r2SCAN+rVV10 predicts that C8H9NO6 [Pc] has an electron band mass of 2.80 mₑ.
DFT (r2SCAN) gives Ba3Cu [P4/mmm, no. 123] an imaginary part of the interband dielectric function at 0.5 eV of 43, an imaginary part of the interband dielectric function at 0.75 eV of 26, an imaginary part of the interband dielectric function at 1 eV of 21, an imaginary part of the interband dielectric function at 1.25 eV of 17, an imaginary part of the interband dielectric function at 1.5 eV of 12 and an imaginary part of the interband dielectric function at 2 eV of 10.
DFT (r2SCAN) gives HfIrPtZn [F-43m, no. 216] an imaginary part of the interband dielectric function at 0.5 eV of 88, an imaginary part of the interband dielectric function at 0.75 eV of 35, an imaginary part of the interband dielectric function at 1 eV of 35, an imaginary part of the interband dielectric function at 1.25 eV of 19, an imaginary part of the interband dielectric function at 1.5 eV of 15 and an imaginary part of the interband dielectric function at 2 eV of 11.
r2SCAN+U shifted to the HSE06 gap gives Na2CaUF8 [I-4m2] a refractive index for 589 nm light polarised normal to the c axis of 1.49 and a refractive index for 589 nm light polarised parallel to the c-axis of 1.50.
DFT (r2SCAN) gives Ca6MgAu2 [Immm, no. 71] a Ca 3d partial density of states at the Fermi level per eV per Ca atom of 0.64 and an Au 5d partial density of states at the Fermi level per eV per Au atom of 0.035.
DFT (r2SCAN) gives Mg2CoGe [P6_3/mmc, no. 194] an average Bader charge of Mg of 1.50 e, an average Bader charge of Co of -1.90 e and an average Bader charge of Ge of -1.09 e.
DFT (r2SCAN) predicts that Ba2CuIO6 [I4/mmm, no. 139] has a plasma frequency of 1.51 eV, a root mean square (RMS) electron velocity on the Fermi surface of 3.06 ×10⁵ m/s, a ρλ of 81.0 ×10⁻¹⁶ Ω m², a minimum plasma frequency of 1.46 eV, a maximum Drude plasma frequency of 1.59 eV and a resistivity–mean free path product along the best axis of 65.1 ×10⁻¹⁶ Ω m².
DFT (r2SCAN) gives MnPd6Al [P4/mmm, no. 123] a first-neighbor distance r(Pd–Al) of 2.72 Å, a Pd–Pd nearest-neighbor distance of 2.72 Å and a first-neighbor distance r(Mn–Pd) of 2.76 Å.
r2SCAN+rVV10 predicts that MgAs2Te4 [R-3m, no. 166] has a C11 of 89.5 GPa, a C12 of 26.0 GPa, a C13 of 21.0 GPa, a C33 of 37.7 GPa, a C44 of 17.2 GPa and a C14 of 6.2 GPa.
DFT (r2SCAN) predicts that VFeRhIr [I-4m2, no. 119] has a V 3d partial density of states at the Fermi level per eV per V atom of 0.92, a Fe 3d partial density of states at the Fermi level per eV per Fe atom of 0.66, a Rh 4d partial density of states at the Fermi level per eV per Rh atom of 0.49 and an Ir 5d partial density of states at the Fermi level per eV per Ir atom of 0.51.
DFT (r2SCAN) gives BiCuMo2O8 [P1] a first-neighbor distance r(Mo–O) of 1.76 Å, a first-neighbor distance r(Cu–O) of 1.84 Å and a first-neighbor distance r(Bi–O) of 2.31 Å.
DFT (r2SCAN) predicts that HP-bismuth(III) oxide has an average Bader charge of Bi of 1.87 e and an average Bader charge of O of -1.25 e.
DFT (r2SCAN) predicts that Ca3UZr2N6 [C2/m, no. 12] has an absolute local spin moment on U including SOC of 0.78 Bohr magnetons and a total spin magnetization with SOC of 0.97 μB per formula unit.
r2SCAN+rVV10 predicts that Cu2TcI6 [R-3, no. 148] has an electron density-of-states effective mass of 2.2 mₑ, an effective density of states in the conduction band at 300 K of 8.5e+19 per cm³, a ΔE to next CB (same spin) of 0.04 eV, a hole effective mass of 0.88 mₑ, a DOS effective mass m*_DOS (holes) of 1.9 mₑ and an effective valence band density of states (300 K) of 6.8e+19 per cm³.
DFT (r2SCAN) predicts that the 193Ir Mössbauer effect in Y3Mg3Ir2Pt [P-62m, no. 189] has an Ir isomer shift relative to Ir metal of 2.17 mm/s.
DFT (r2SCAN) predicts that Co3Pt13 [Amm2, no. 38] has a Co–Co nearest-neighbor distance of 2.66 Å, a first-neighbor distance r(Co–Pt) of 2.66 Å and a Pt–Pt nearest-neighbor distance of 2.68 Å.
DFT (r2SCAN) gives Ti3Ta2Nb2 [C2/m, no. 12] a volume per atom of 18 Å^3/atom.
DFT (r2SCAN) predicts that SrAuSn4 [Cmcm] has a reflectivity at 450 nm of 65 %, a reflectivity at 550 nm of 67 %, a reflectivity at 633 nm of 67 % and a reflectivity at 650 nm of 66 %.
DFT (r2SCAN) gives ordered SrGa1.5Al2.5 [P-4m2, no. 115] a ΔEf of -0.4 eV atom⁻¹.
DFT (r2SCAN) predicts that ZrMoAl [Amm2, no. 38] has a Mo–Mo nearest-neighbor distance of 2.57 Å, an Al–Al nearest-neighbor distance of 2.59 Å, a first-neighbor distance r(Mo–Al) of 2.60 Å and a first-neighbor distance r(Zr–Al) of 3.06 Å.
r2SCAN shifted to the HSE06 gap predicts that PbLuCuS3 [Cmcm] has a theoretical E_onset − Eg of 0.36 eV, a photon energy hν at the 10 per micron onset of direct absorption of 3.18 eV, a direct absorption coefficient at 589 nm of 0.00 per μm and a photovoltaic efficiency limit of a 0.5 μm film from direct optical transitions of 7.6 %.
hybrid DFT (HSE06) predicts that Cs2KScBr6 [Fm-3m, no. 225] has a theoretical smallest direct gap of 4.71 eV and a theoretical band gap including spin-orbit coupling of 4.61 eV.
DFT (r2SCAN) predicts that SrZnSbF [P4/nmm, no. 129] has a me* in the ab plane of 0.12 mₑ and an electron effective mass along c of 7.4 mₑ.
DFT (r2SCAN) predicts that Ca2Cu3AgSn4 [P-4m2] has an imaginary part of the interband dielectric function at 3 eV of 13 and an imaginary part of the interband dielectric function at 5 eV of 5.5.